DFT results

PBEsol run on Al3GaN3P (space group P63mc) (remark: doubtful: it includes the strain energy of another functional's geometry) finished: heat of formation = -1.02 eV per atom
r2SCAN run on KO8Rb2Ta (space group I-42m), neutral missing rubidium atom, 24-atom supercell finished: cell spin magnetic moment = 1 μB, largest local magnetic moment (spin contribution) = 0.110 μB
PBE run on c-boron nitride finished: average ε_∞ = 4.614 [observed: electronic permittivity 4.5 (cubic, 300 K)]
PBE run on (001)-oriented GeO4Si surface (space group P-421m), 5.6 Å thin film finished: IP = 8.01 eV
PBE run on (11-20)-oriented Al4As5Ga surface (space group R3m), 4.1 Å thin film finished: IP = 5.54 eV
r2SCAN run on yttrium orthoaluminate (space group Imma), neutral aluminum-on-yttrium antisite defect, 40-atom supercell finished: mean outward NN displacement Δr around the defect = -0.289 Å, maximum atomic displacement in the host lattice = 0.542 Å
PBE run on (11-20)-oriented MgO2Zn surface (space group P3m1), 6.6 Å thin film finished: conduction band minimum below the vacuum level = 3.62 eV
r2SCAN run on BaFe2PAs (space group I4mm), (100) surface, 7.7 Å film (remark: doubtful) finished: D(E) averaged from about 0.2 eV below to about 0.2 eV above E_F = 1.217 states/eV per atom
r2SCAN+rVV10 run on Mo2S2SeTe (space group Pm) finished: harmonic average of the effective mass of holes over crystal directions = 0.967 mₑ
rVV10 run on PbGeBr2I2 (space group P2/m) finished: cell volume per atom = 36.0 Å³ per atom
PBEsol run on O6TiZr5 (space group P-6) (remark: doubtful: it includes the strain energy of another functional's geometry) finished: heat of formation = -2.91 eV per atom
PBEsol run on In5P4Sb (space group R3m), (11-20) surface, 8.5 Å film finished: E_surf = 0.54 J/m2
PBEsol run on (100)-oriented IrO4W surface (space group Cmmm), 6.5 Å thin film finished: E_surf = 1.61 J/m2
vdW-DF2 run on α-molybdenum trioxide (space group Pnma), sheet, layer number N = 1 finished: conduction band minimum below the vacuum level = 7.05 eV [observed: MoO3 (Pnma): electron affinity 6.4 eV]
PBE run on 2H-silver, indium substitutional, 2.78% In doping finished: D(E) averaged from about 0.4 eV below to about 0.4 eV above E_F = 0.309 states/eV per atom
MACE-MPA-0 (machine-learned potential) run on Ta2Nb2CN3 (space group C2/m) finished: Hill shear modulus = 162.3 GPa, isotropic Young's modulus in the Voigt–Reuss–Hill (VRH) scheme = 417.1 GPa, isotropic Poisson ratio (VRH) = 0.285, longitudinal sound speed in the polycrystalline material = 6.866 km/s, transverse acoustic velocity v_T in polycrystalline form = 3.766 km/s, Debye temperature (elastic) = 563.6 K
SevenNet-l3i5 (machine-learned potential) run on (11-20)-oriented anti-CdCl2-type diyttrium carbide surface, 8.9 Å thin film finished: E_surf = 1.09 J/m2
r2SCAN run on Ge3C2S2 (space group P3), Sb substituting for S (3-fold site), 1 in 8 finished: D(E) averaged from about 0.4 eV below to about 0.4 eV above E_F = 0.104 states/eV per atom
PBEsol run on (0001)-oriented β-tin nitride surface, 6.9 Å thin film finished: conduction band minimum below the vacuum level = 5.08 eV
PBE+D3(BJ) run on diindium pentatelluride (space group Cmc21), sheet, layer number N = 1 finished: conduction band minimum below the vacuum level = 3.89 eV
PBE run on CeCu2Ge2 (space group I4/mmm) finished: heat of formation = -0.50 eV per atom
r2SCAN run on (11-20)-oriented AlAsPTl surface (space group P3m1), 6.2 Å thin film finished: IP = 5.40 eV
RPBE run on (010)-oriented AsGa4PSb2 surface (space group Cm), 10.3 Å thin film finished: conduction band minimum below the vacuum level = 3.82 eV
PBEsol run on (010)-oriented oP10-iron tetraboride surface, 7.9 Å thin film finished: E_surf = 3.94 J/m2
PBE run on niobium tetratelluride (space group P4/mcc) finished: a-axis lattice constant = 6.624 Å, lattice parameter c = 6.956 Å, density ρ = 6.565 g/cm^3, mean distance to the closest neighbouring atom = 2.907 Å, closest atom–atom distance = 2.907 Å [observed: a = 6.499, c = 6.837 Å (tP10 subcell, subcell of the true structure)]
PBE run on (100)-oriented perovskite O3TiY surface, 11.4 Å thin film finished: E_surf = 1.08 J/m2
PET-OMat-S (machine-learned potential) run on InGa3Se4 (space group P3m1), S substituting for Se (site 3 of 4), 1 in 16 (remark: doubtful: it includes the strain energy of another functional's geometry) finished: substitution energy = -0.03 eV
r2SCAN run on Sn3Si5C4 (space group Pm) finished: average Sn nearest-neighbor distance = 2.482 Å
SevenNet-0 (machine-learned potential) run on HfZrGe2O8 (space group P422), neutral O vacancy, 24-atom cell, from the pure elements finished: ΔE_f = 4.22 eV
PET-MAD-S 1.6 (machine-learned potential) run on AgGaSSe (space group I212121) finished: cell volume per atom = 23.1 Å³ per atom
PBE run on InN6ScY4 (space group Cm) finished: electron band mass = 0.30 mₑ
PET-OMAD-S (machine-learned potential) run on (10-10)-oriented AlInO3 surface (space group P63/mmc), 5.6 Å thin film finished: E_surf = 0.95 J/m2